| compound | space group | system | method | remark | result |
|---|---|---|---|---|---|
| tetragonal P42/nmc ZrO2 with Sn substituting 37.5% of the cations | - | fully relaxed Zr20Sn12O64 supercell, one special quasi-random structure | r²SCAN+rVV10 | not checked against measurements | bulk modulus K (VRH) 159 GPa; modulus of rigidity (Hill average) 47 GPa |
| L12 Rh3V | - | - | DFT-r2SCAN | not checked against measurements | V s-orbital share of the PDOS at E_F 2 %; V p contribution to the projected density of states at the Fermi level 1 %; V-d fraction of the projected DOS at the Fermi energy 26 %; Rh s-orbital share of the PDOS at E_F 3 %; Rh p contribution to the projected density of states at the Fermi level 3 %; Rh-d fraction of the projected DOS at the Fermi energy 65 % |
| gas-phase ion-pair formation e⁻ + InMe2(NCO) → InMe(NCO)⁺ + CH3⁻ + e⁻ | - | - | B2GP-PLYP-D3(BJ)//ωB97X-D3(BJ) | not checked against measurements | thermodynamic energy threshold E_thr at 0 K 9.61 eV |
| MFM capacitor at V = 0 (film: Pca21 Hf0.5Zr0.5O2 (001), both electrodes: W (110)) | - | 8 cation monolayers, ordered alloy, bcc W epitaxially strained to the film, abrupt interfaces, single domain, cubic fluorite reference for P, F added at the top interface (added atoms per outermost cation = 1/2) | RPBE on r²SCAN+rVV10 geometries | not checked against measurements; such voltages were far off in lab checks, mostly with the wrong sign | built-in potential at zero displacement field (top minus bottom electron barrier) -0.09 V |
| Si–F bond cleavage in Si(OH)2F-F via acid hydrolysis with H3O⁺ in water | - | explicit solvation by 3 further H2O, 1 mol dm⁻³ etchant, by an associative mechanism | ωB97M-V/SMD//B3LYP-D4 | this method missed its lab check; probably too high, as the hydronium must stay beside the bond | gas-phase electronic energy component of the Gibbs free energy of activation at 25 °C 99.1 kJ/mol; solvation part of ΔG_act (continuum model, T = 25 °C) -84.1 kJ/mol; zero-point correction to the Gibbs free energy barrier at 25 °C 13.2 kJ/mol; ΔH‡_thermal (25 °C, excl. ZPE) -9.6 kJ/mol; −TΔS‡ at 25 °C 72.0 kJ/mol |
| In at the Cu/TaN coincidence phase boundary, (111) plane of Cu against the N-terminated (0001) plane of WC-type TaN | - | Cu replaced by a solute atom 2.9 Å from the interface, coverage one solute per 0.66 nm², 4 and 3 surface cells matched, relative rotation 30°, TaN strained -0.6% and -0.6% | DFT-r2SCAN | not checked against measurements; an idealized interface, with no sites tried inside the TaN | E_seg vs. substitutional solute in bulk Cu (E_seg < 0: segregation favored) 0.07 eV |
| (100) face of silicon, 2×1 reconstructed and covered with one hydrogen per dimer atom, after 0.8 hydrogen atoms per square nanometer are swapped for bromine | - | recoil ejection of Br from the surface, single trajectory, topmost Br bonded to 1 surface Si atom and given 4.922 eV of kinetic energy along the outward normal, 1.18 nm² supercell, T = 0 K | r²SCAN molecular dynamics | - | maximum attractive force on the departing Br atom 2.21 eV/Å; vertical rise Δz of Br at maximum force 0.74 Å; ejection angle from the surface normal as the Br clears the surface 19 °; E_kin,∥(Br) on clearing the surface 0.08 eV; E_kin of the slab at the instant the ejected Br clears the surface 0.38 eV; maximum slab-atom displacement d_max as the Br clears the surface 0.34 Å |
| Zn2SiO4 (amorphous) | - | reaction Zn-O + H2O → Zn-OH + H-O of one molecule with one Zn-O bond, one Zn–O bond (1.93 Å, chosen for a low saddle-point energy), Zn under attack 4-fold coordinated by O, leaving O shared by 1 Si and 2 Zn at 107° and 117° to the bond | transition-state theory on r²SCAN+rVV10 | not checked against measurements; a learned potential made the glass; other bonds change too; may be several orders of magnitude too high; the search is unsure in glasses with a metal; rough, as the saddle's unstable mode wasn't resolved; the attacked bond doesn't fully break; no tunnelling or back reaction | log10 per-bond rate (s⁻¹, equilibrated with 1 bar of gas, 25 °C) 8.8 |
| stepped (0001) surface of 4H-SiC (bilayer step height), all other surface sites capped by H | - | reaction C2H2(g) → C2H2* (addition to dangling bonds; one C atom bonds to each site) at two neighbouring atoms of a step's edge (bare C and bare C), in-plane supercell area 2.62 nm² | ωB97M-V//r²SCAN+rVV10 | r2SCAN+rVV10 missed its lab check on barriers; a spin crossing wasn't calculated | activation barrier relative to the adsorbed state 0.48 eV; apparent activation energy (TS relative to the separated reactants) 0.23 eV; E_a,rev 4.56 eV; maximum uphill energy along the reaction pathway, from any state to any later one 0.48 eV |
| 5-layer stack of MoS2 in AbA BcB CbC BcB AbA stacking | - | anion positions in capital letters, lowest atomic plane first | rev-vdW-DF2 | not checked against measurements | in-plane lattice parameter a constrained to the monolayer value 3.163 Å; E_b per interface 22.72 meV Å⁻²; change in electrostatic potential from the bottom vacuum to the top vacuum 0.0 mV; out-of-plane 2D polarization (positive upward) 0.000 pC/m |
| gas-phase reaction Sn(Me-amd)2 → Sn(Me-amd) + Me-amd | - | Me-amd: N,N'-dimethylacetamidinato | a collision-limit estimate on PBE0-D3(BJ) | not checked against measurements | log10 of the upper-bound first-order rate constant (s⁻¹) in the high-pressure limit at 200 °C -11.9; log10 of the upper-bound first-order rate constant (s⁻¹) in the high-pressure limit at 300 °C -6.3; log10 of the upper-bound first-order rate constant (s⁻¹) in the high-pressure limit at 400 °C -2.3 |
| the gas-phase ion-pair formation e⁻ + Rh(CO) → Rh⁻ + CO⁺ + e⁻ | - | - | r²SCAN-D4//ωB97X-D3(BJ) | not checked against measurements; an atom's spin-orbit lowering may be too small | thermodynamic energy threshold E_thr at 0 K 15.24 eV |
| gas-phase reaction NH3 + cyclo[OSiH2OSiH2] → NH2SiH2OSiH2OH | - | second reactant: a molecular model of a siloxane ring of two Si; surface modeled: silica | transition-state theory with Eckart tunneling on CCSD(T)//ωB97X-D3(BJ) | not checked against measurements | log10(k_∞/cm³ molecule⁻¹ s⁻¹) at 100 °C -19.4; log10(k_∞/cm³ molecule⁻¹ s⁻¹) at 200 °C -18.0; log10(k_∞/cm³ molecule⁻¹ s⁻¹) at 300 °C -17.1; log10(k_∞/cm³ molecule⁻¹ s⁻¹) at 400 °C -16.4 |
| elemental silver | Fm-3m | In_Ag–Pd_Ag defect pair, 108-site supercell, pair separation 5.04 Å, lattice-site separation 5.03 Å, 2 common host neighbors | DFT-r2SCAN | this method missed its lab check on indium's pairs in Cu and Ag; may not be converged with the k-mesh | binding energy (positive for attraction) -0.011 eV |
| crystalline GaAs (F-43m) containing 6.25 N_As impurities per hundred As sites (1.4×10²¹ cm⁻³) | - | non-SOC calculation, ordered array of neutral impurities, host at its undoped r2SCAN lattice constants | TASK on r²SCAN geometries | not checked against measurements | energy shift of the top of the valence band on doping, with the cores of the host atoms lined up -0.075 eV; spectral weight retained by the valence band edge 90 %; N character of the VBM 2.6 %; change in CBM energy due to doping, with the host atom cores as reference -0.820 eV; Bloch spectral weight of the CB edge 71 %; proportion of the CBM wavefunction residing on N 6.8 % |
| carbon interstitial in the subsurface region of Ta(110) | - | 1.6 carbon atoms per nm², in the most stable of the sites lying 2.15 to 4.3 Å under the surface | RPBE on rescaled rev-vdW-DF2 geometries | the same calculation in rev-vdW-DF2 missed its lab check on pure metals | reaction energy for CH4(g) → C(absorbed) + 2 H2(g) (negative if exothermic) 0.40 eV; energy relative to the adsorbed state C* 0.10 eV |
| the gas-phase dissociative electron attachment e⁻ + TaCl2(NMe2) → TaCl2⁻ + NMe2 | - | - | ωB97M-V//ωB97X-D3(BJ) | not checked against measurements; a ground state's spin is unsure; spin-contaminated | thermodynamic energy threshold E_thr at 0 K 2.40 eV |
| V_O-2H complex in a-InGaZnO with In:Ga:Zn = 5:1:3 | - | - | DFT-HSE06 | a learned potential made the glass; not checked against measurements; a larger cell would probably lower r2SCAN's barrier at most sites | site-to-site standard deviation of the lowest single-hop barrier from two metal-bound H atoms to one metal-bound H and a hydroxyl group in charge state 0 0.40 eV; standard deviation σ over sites of the smallest single-jump barrier from two H on metal atoms to molecular H2 in the 0 charge state 0.25 eV |
| antipolar orthorhombic (Pbca) ZrO2 with Y on 6.25% of the cation sites, compensating vacancies on 1.56% of the O sites and uncompensated vacancies on 3.12% of the O sites | - | stress-free, one quasi-random Zr30Y2O61 cell | r²SCAN+rVV10 | - | average effective coordination number of Y 6.1; average length of bonds to Y 2.267 Å; average effective coordination number of Zr 6.5; average length of bonds to Zr 2.145 Å; average effective coordination number of O 3.4; average length of bonds to O 2.149 Å |
| Ru(0001), with a quarter layer of O in hcp hollows (2×2) | - | Si atom (in C3H7ClSi; bonded to C and Cl, and to O and Ru of the surface) of reacted Si(nPr)Cl3 (split into C3H7ClSi (on O and Ru) and 2 × Cl (on Ru)), coverage 0.99 per nm² | PBEsol ΔSCF on r²SCAN+rVV10 geometries | not checked against measurements; other products may be lower | core-level Si 2p3/2 binding-energy shift (relative to Si bonded to C and 3 Cl in gaseous Si(nPr)Cl3, after adding the adsorbate-free surface's work function) -3.17 eV |
| zinc-blende AlAs | F-43m | C on As's site, charge -1, no free-carrier scattering, 1e20 defects/cm³, 300 K, relaxation-time approximation | r²SCAN + T-matrix and Boltzmann transport | this method missed its lab check on dopants that give free carriers; the defect's scattering is probably a little low | phonon frequency at 50% thermal conductivity accumulation 1.8 THz; MFP at the 50% point of the phonon thermal conductivity accumulation function 400 nm |
| gaseous YBr⁺ | - | doublet, cation of: yttrium monobromide | ωB97X-D3(BJ) | - | zero-point energy 0.021 eV; harmonic vibrational wavenumber 335 1/cm |
| YNi4P2 (yttrium nickel phosphide) | P42/mnm | r2SCAN-optimized geometry | PBEsol + Boltzmann transport with a constant mean free path | the same calculation in r2SCAN missed its lab check | 295 K Hall concentration (unsigned, from the mean Hall coefficient) 1.98 ×10²² cm⁻³; μ_Hall/ℓ (T = 295 K, MFP ℓ in nm) 1.91 cm² V⁻¹ s⁻¹ |
| gaseous SnF2(OH)2 | - | name: difluorodihydroxotin | B2GP-PLYP-D3(BJ)//ωB97X-D3(BJ) | not checked against measurements | vertical IP 12.79 eV; adiabatic ionization energy 11.70 eV; EA_v 0.79 eV; adiabatic EA 1.72 eV; vertical photodetachment energy of the anion 3.44 eV |
| gas-phase proton-transfer reaction MoO2Br2 + H2O2 → MoO2(OOH)Br + HBr | - | - | ωB97X-D3(BJ) | - | Mo-O bond length in the first product (bond formed by the reaction) 1.92 Å; Mayer bond order of the first product's new molybdenum–oxygen bond 1.05; Hirshfeld partial charge on the Mo atom of the first product 0.89 e; length of the newly formed H–Br bond in the second product 1.42 Å; Mayer bond order between the newly bonded H and Br atoms in the second product 0.99 |
| titanium mononitride | Fm-3m | under (001)[110] shear, all other stress components relaxed | RPBE | not checked against measurements | engineering shear strain at peak shear stress 28 % |
| gaseous HfH3⁻ | - | singlet, anion of: hafnium trihydride | B2GP-PLYP-D3(BJ)//ωB97X-D3(BJ) | a ground state's spin is unsure | ΔE(singlet → triplet) excluding zero-point energy 0.18 eV |
| low-density non-crystalline InGaZnO4 (mass density 4.75 g/cm³) | - | Ga atom (bonded to 5 O; 2.51 Å from the defect) at interstitial H (charge +1; as a hydroxyl; nearest metals Ga at 2.5 Å, In at 2.8 Å, In at 2.9 Å, In at 3.0 Å and In at 3.0 Å) | DFT-r2SCAN | not checked against measurements; a learned potential made the glass; includes a lasting rearrangement of the glass; without the cell's charged background, about 0.2 eV higher per unit of positive charge; with the core hole its sign may differ | initial-state Ga 1s core-level binding energy shift relative to the Ga average in the defect-free film 0.07 eV; initial-state contribution to the Ga 1s binding energy shift, referenced to the same atom with no defect present 0.17 eV |
| HfCp(NMe2)3 adsorbed on Mo(110), with half a layer of O in threefold hollows (2×1) | - | coverage 0.89 per nm², reacted: split into HfC9H17N2 (on Mo and O) and C2H6N (on Mo), 1 Hf-N bond opened | vdW-DF2 | not checked against measurements; other products may be lower | E_ads for reactive adsorption from the gas phase (negative if exothermic) -1.98 eV |
| boron- and tantalum-doped TiO2 anatase (1 B and 1 Ta in place of titanium in 8 formula units) | - | lowest-energy configuration in the search, zero-stress geometry, symmetry P1, a ≤ b along the parent anatase axes, single-domain crystal at constant strain, 0 K | DFT (LDA) | the same calculation in r2SCAN+rVV10 missed its lab check; the cell is polar, so this may be a frozen ferroelectric's response | ⟨ε_s⟩ 34.0; ε_s along a 39.1; static κ along the b axis 40.8; static dielectric tensor component ε_cc 22.1 |
| a Si dangling bond (backed by three C) near the interface of SiO2 on the polar faces of 4H-SiC (model 3) | - | 0.6 Å into the 4H-SiC from interface 1, the Si face, (0001), of 4H-SiC against SiO2, total charge 0, reaction: Si• + H2 → Si-H + H | r²SCAN+rVV10 + transition-state theory with a kT/h prefactor | one path at one site in one model; the released atom ends up bonded, not free; the same calculation in HSE06 missed its lab check | base-10 logarithm of the reverse rate constant (s⁻¹) including zero-point energy at 125 °C -11.9; base-10 logarithm of the reverse rate constant (s⁻¹) including zero-point energy at 400 °C -1.5 |
| dissociation step *CH3CH(C)NCHCNCCH → *CH3CH(C)NCHCNC + *CH on the (111) facet of Ni | - | - | optB88-vdW//rev-vdW-DF2 | not checked against measurements | reaction energy relative to isolated adsorbed species, without coadsorbate interactions -0.17 eV |